DFT results

Compound & Symmetry & System & Theory & Remark & Result \\
\hline
HfZrO4 & Pc & vacancy of O, polar orthorhombic phase, Hf and Zr in alternate (001) planes, charge +1, spin 1/2, on the O site with 1 Hf and 2 Zr at a mean 2.11 Å, about C1 symmetry, nucleus: Zr with 6 O at 2.01 to 2.25 Å, 3.94 Å from the atom with the most spin & r2SCAN on HSE06 geometries & - & quadrupolar coupling constant of ⁹¹Zr -40.7 MHz; spin-up minus spin-down electron count in the atom's Voronoi cell 0.149 electrons \\
first intermediate in the aqueous cleavage of the Si-Ge bond of SiH2(OH)-Ge(SiH3)3 (a cluster model of SiGe) by water & - & 3 further explicit waters, in pure water, associative path; at this point: adduct & B3LYP-D4/C-PCM & - & Si–Ge_LG distance (LG: leaving group) 2.484 angstrom \\
amorphous Al$_{2}$O$_{3}$ surface with an OH density of 7.2 nm⁻² & - & reaction O-H* + MoO2Cl2 → O-MoO2Cl* + HCl at a full inhibitor layer of CF3C2H4SH (bound by CF3C2H4SH + OH* → C3H4SF3* + H2O; 2.7 per nm²), 1.11 nm² surface unit cell & r2SCAN+rVV10 & not checked against measurements; an unconfirmed saddle; one patch of a glass that a learned potential made; the slab has a lower form & apparent barrier (transition state vs. separated reactants) -0.10 eV; activation barrier relative to the adsorbed state 1.23 eV \\
[Ni(H$_{2}$O)$_{6}$]²⁺ in aqueous solution & - & octahedrally coordinated, triplet spin state & B3LYP-D4/C-PCM with no outer waters & - & minimum Ni–O(H2O) bond distance 2.083 angstrom; longest Ni–water bond distance 2.088 angstrom \\
free-standing ZrO$_{2}$ slab (parent phase: tetragonal P42/nmc, orientation: (101), cation layers: 3) & - & hkl in the 3.6 × 3.6 × 5.2 Å cell setting, 4 H$_{2}$O/45 Å² adsorbed on each face & r2SCAN+rVV10 & not checked against measurements & d_1,2 (cation layers numbered from the surface, mean of both surfaces) 3.003 angstrom \\
the reaction CH3NH* → CH2NH* + H* on Cu(111) & - & - & r2SCAN+rVV10//rev-vdW-DF2 & not checked against measurements & reaction energy at infinite separation of the adsorbed species 0.45 eV \\
reaction PtH⁺(g) → Pt(g) + H⁺(g) & - & - & ωB97M-V//ωB97X-D3(BJ) & not checked against measurements; includes a large, rough spin-orbit shift; spin-contaminated; a ground state's spin is unsure; the ion may have a lower form & ΔE$_{diss}$(0 K) 7.57 eV \\
WSi$_{2}$ & I4/mmm, #139 & vacancy-mediated sodium diffusion, Si-substitutional, in a pair with V_Si, rich limits at Δμ$_{i}$ = 0 or zero vacancy formation energy, whichever is reached first, without other compounds & PBEsol on r2SCAN geometries & the same calculation in r2SCAN missed its lab check; may not be converged with the cell's size; diffusion in real samples may be far faster & Q with thermal equilibrium vacancies (W-rich limit) 2.60 eV; Q with thermal equilibrium vacancies (Si-rich limit) 3.27 eV \\
amorphous mixed oxide of indium, gallium and zinc in the atomic proportions 2:1:1 & - & O atom (bonded to 1 Ga and 3 Zn; 3.74 Å from the defect) at interstitial H (charge -1; as a hydroxyl; nearest metals Ga at 2.4 Å, Ga at 2.7 Å, In at 2.7 Å, Ga at 2.8 Å and Ga at 3.1 Å) & r²SCAN & such values missed their lab check; a learned potential made the glass; the structure isn't a minimum in HSE06; it may ionize in a larger cell; metals trap two of the electrons, and in HSE06 such forms are almost never as stable as charge +1 & ¹⁷O quadrupolar coupling constant C_Q -2.88 MHz; quadrupole asymmetry parameter η 0.19 \\
polar Pca2₁ Hf$_{0.5}$Zr$_{0.5}$O$_{2}$ with cation-site fractions of 3.12% La and 3.12% Ta & - & zero stress, one Hf$_{15}$Zr$_{15}$LaTaO$_{64}$ SQS supercell, coherent switching, oxygen moving across the cation planes, Pbcm pathway & r2SCAN+rVV10 & - & saddle-point volume per cation site 33.01 Å^3; theoretical energy band gap (at the transition state) 4.19 eV \\
Mo(HF)(NH)* → Mo(NH)* + HF* on the Mo/N-terminated β-Mo$_{2}$N(001) surface & - & - & harmonic transition-state theory on RPBE//rev-vdW-DF2 & the program warned about an electronic state & base-10 logarithm of the per-site reverse rate constant in s⁻¹ at 300 °C and unit coverages 11.5 \\
elementary step WOF$_{4}$* + Al* → WOF$_{3}$* + AlF* on W(110) & - & - & harmonic transition-state theory on rev-vdW-DF2 & this method missed its lab check on barriers; the path may rise further; only an estimate, as no saddle converged & log10 k$_{fwd}$ (s⁻¹ per site, unit coverages) at 200 °C 12.8; log10 k$_{fwd}$ (s⁻¹ per site, unit coverages) at 300 °C 12.8; log10 k$_{fwd}$ (s⁻¹ per site, unit coverages) at 400 °C 12.9; base-10 logarithm of the per-site reverse rate constant in s⁻¹ at 300 °C and unit coverages -1.5 \\
pristine Co(0001) & - & ordered monolayer of the phosphonic acid C8H19O3P (R-PO(OH)2 → RPO3* + H2, R = octyl), 1-molecule cell, 3.81 molecules/nm² & rev-vdW-DF2 & - & count of tail torsion angles in the gauche state 0 per cell; average number of bonds to the surface 3 per molecule; mean bonding distance between oxygen in the molecule and cobalt in the surface 1.91 angstrom \\
glassy HfSiO$_{4}$ & - & one He atom & PBE0-D3(BJ) on r2SCAN+rVV10 geometries & not checked against measurements; a learned potential made the glass & median percolation barrier for permeation through 5 glass cells, each measured from the free gas 0.50 eV; overall diffusion barrier along the optimal minimum-energy path (MEP) through the glass, referenced to the lowest-energy site (5-cell median) 0.53 eV \\
alpha-GaN & - & ($\mathrm{Vac_{Ga}}$–$\mathrm{F_{i}}$) defect complex, energetically preferred configuration in each charge state & HSE & not checked against measurements & V$_{rel}$ (q = -1, E$_{F}$ = VBM) 7.7 Å^3; V$_{rel}$ (q = -1, E$_{F}$ = CBM) 1.6 Å^3; gradient of formation energy against tensile biaxial strain, (001) plane, charge -1, p-type limit (E$_{F}$ at VBM) -119 meV/%; strain derivative of the defect formation energy for uniaxial stress along [100] (tensile strain positive), charge state -1, E$_{F}$ at the VBM, minimum over defect orientations -67 meV/%; formation energy change per unit tensile strain under [100] uniaxial stress, highest value over orientations, q = -1, E$_{F}$ at the valence band maximum -19 meV/% \\
gas-phase DEA reaction GaOF + e⁻ → GaO⁻ + F & - & - & B2GP-PLYP-D3(BJ)//ωB97X-D3(BJ) & not checked against measurements & thermodynamic energy threshold E$_{thr}$ at 0 K 2.13 eV \\
a-InGaZnO$_{4}$ at a low density of 5.24 g/cm³ & - & In atom (bonded to 5 O; 3.47 Å from the defect) at interstitial H (charge -1; as a hydroxyl; nearest metals Zn at 2.7 Å, In at 2.7 Å, Ga at 3.0 Å, Ga at 3.1 Å and In at 3.2 Å) & HSE06 on r2SCAN geometries & such values missed their lab check, which had only other elements; a learned potential made the glass; metals trap two of the electrons, and in HSE06 such forms are almost never as stable as charge +1; includes a lasting rearrangement of the glass & C_Q (e²qQ/h) of ¹¹⁵In 228 MHz \\
zinc-blende InAs & F-43m & Al on In's site, with the pure elements as reservoirs & rev-vdW-DF2 with HSE06 band edges & not checked against measurements & defect formation energy with E$_{F}$ halfway between the VBM and CBM -0.66 eV; energetically most favorable charge state, Fermi level halfway between VBM and CBM 0.00 e \\
the gas-phase reaction Mo(NtBu)2(OtBu)2 → Mo(NtBu)2(OH)(OtBu) + Me2C=CH2 & - & - & ωB97M(2)//PBE0-D3(BJ) & not checked against measurements & reaction enthalpy at 298 K 80.2 kJ mol⁻¹ \\
(Gd,Si):HfO$_{2}$, tetragonal P42/nmc, 12.5% Gd plus 6.25% Si cation-site substitution with compensating vacancies on 3.12% of O sites & - & 0 GPa, Hf$_{26}$Gd$_{4}$Si$_{2}$O$_{62}$ quasirandom supercell, single configuration & r2SCAN+rVV10 & the tetragonal cell is distorted, and is tetragonal only on average & ρ 9.766 g cm⁻³; effective frequency of the polar phonons 270 cm-1 \\
pair of neutral V and Re atoms in vacuum & - & best candidate found for the electronic ground state & scalar-relativistic r2SCAN & - & ΔE from the lowest to the next-lowest electronic configuration found at R = 0.3 Å 0.16 eV; ΔE from the lowest to the next-lowest electronic configuration found at R = 0.35 Å 0.47 eV; ΔE from the lowest to the next-lowest electronic configuration found at R = 0.4 Å 0.82 eV; ΔE from the lowest to the next-lowest electronic configuration found at R = 0.45 Å 0.36 eV; ΔE from the lowest to the next-lowest electronic configuration found at R = 0.5 Å 0.03 eV; ΔE from the lowest to the next-lowest electronic configuration found at R = 0.6 Å 0.51 eV \\
Au$_{3}$Cd & Pm-3m, #221 & - & r2SCAN + Boltzmann transport & this method missed its lab check & λ$_{mfp}$ at 295 K, from ρλ/ρ$_{e}$-ph 14.2 nm; λ$_{e}$ (current-weighted, T = 295 K) 14.7 nm \\
the reaction CH3C(CH)NH2* → CH3C(CH)NH* + H* on Al/Ni-terminated NiAl(110) & - & - & harmonic transition-state theory on optB88-vdW//rev-vdW-DF2 & the same calculation in rev-vdW-DF2 missed its lab check on barriers & log10(k$_{1}$/s⁻¹), forward step, T = 200 °C 9.2; log10(k$_{1}$/s⁻¹), forward step, T = 300 °C 10.0; log10(k$_{1}$/s⁻¹), forward step, T = 400 °C 10.6; base-10 logarithm of the per-site reverse rate constant in s⁻¹ at 300 °C and unit coverages 4.6 \\
gaseous WOCl2 & - & - & r2SCAN-D4//PBE0-D3(BJ) & a ground state's spin is unsure & energy of the broken-symmetry singlet relative to the triplet 1.9 kJ/mol \\
OH-terminated SiO$_{2}$(101) (α-cristobalite, single silanols, 4.9 OH nm⁻²) & - & etch step (*O)3SiCl + Cl2(g) → (*O)2SiCl2 + *OCl (Cl2 breaking the Si-O back bond), 1.63 nm² supercell & HSE06-D3(BJ)//r2SCAN+rVV10 with a CCSD(T) cluster correction & r2SCAN+rVV10 missed its lab check on barriers; a lower path may exist & E$_{a}$ (from the adsorbed state) 3.53 eV; E(TS) − E(separated reactants) 3.18 eV; backward activation energy E$_{a}$,b 0.95 eV; overall activation energy (maximum energy increase from any state to any subsequent state) 3.53 eV \\
an O vacancy in a stack of amorphous Al2O3 between Pt(111) electrodes & - & 9.0 Å from the electrode's outer plane at interface 2, in the amorphous Al2O3, at a site bonded to 3 Al, 9.9×10¹³ per cm² & r²SCAN & one site in one model; includes a wider rearrangement of the stack; not checked against measurements & formation energy with E$_{F}$ at the electrode Fermi level, relative to O$_{2}$ molecules 2.60 eV; oxygen scavenging energy of this site, with the O ending as an interstitial in the electrode interior (negative = favorable) 3.48 eV; ΔE for O transfer from this site to the nearest interface (negative = exothermic) 1.27 eV \\
gas-phase reaction In(nBu)Cl2 → InHCl2 + C4H8 & - & C4H8: 1-butene & transition-state theory on PBE0-D3(BJ) & not checked against measurements & log10 k$_{uni}$ (s⁻¹) in the high-pressure limit at 200 °C -8.1; log10 k$_{uni}$ (s⁻¹) in the high-pressure limit at 300 °C -4.4; log10 k$_{uni}$ (s⁻¹) in the high-pressure limit at 400 °C -1.8 \\
gas-phase addition Ta((CH3)3CN)(N(CH3)2)3 + HI → Ta((CH3)3CNH)(N(CH3)2)3I & - & - & r2SCAN-D4//ωB97X-D3(BJ) & not checked against measurements & enthalpy of reaction at 298 K -145.2 kJ mol⁻¹ \\
LaRu$_{2}$P$_{2}$ & I4/mmm, #139 & crystal structure from r2SCAN & LAK + Boltzmann transport with a constant mean free path & the same calculation in r2SCAN missed its lab check & ordinary Hall coefficient R$_{0}$ at 295 K in a weak field parallel to a (negative for electron-like carriers) 1.33 ×10⁻¹⁰ m³/C; low-field ordinary Hall coeff. (295 K, B ∥ c, n-type negative) -3.59 ×10⁻¹⁰ m³/C; low-field ordinary Hall constant at 295 K, averaged over field directions (positive if hole-like) -0.311 ×10⁻¹⁰ m³/C \\
W$_{2}$C & P-31m, #162 & point defect $\mathrm{Al_{C}}$, energetically preferred site among the inequivalent ones & r²SCAN & - & Bader charge on Al 1.82 e; local magnetic moment on Al 0.0 Bohr magnetons; defect relaxation volume 11.6 Å^3; nearest Al–W separation 2.33 angstrom \\
zinc-blende AlP & F-43m & interstitial Ti & HSE & a lower state may be missing; this method missed its lab check on levels & zero-phonon line for electron capture in charge state +2 1.38 eV; reorganization energy for electron capture by the q = +2 defect 0.18 eV; ⟨ħω⟩ (e⁻ capture, initial q = +2) 47 meV; lower limit on the Huang–Rhys factor for electron capture by a center of charge +2 3.8; classical electron capture barrier ΔE$_{b}$ (initial charge +2) 2.03 eV; emission peak energy for radiative electron capture in charge state +2 1.21 eV \\
RuTi & Pm-3m & Mo migration by the vacancy mechanism, on Ru's site, paired with a vacancy of Ru & r²SCAN & not checked against measurements & impurity–vacancy binding energy (positive if attractive) -0.08 eV \\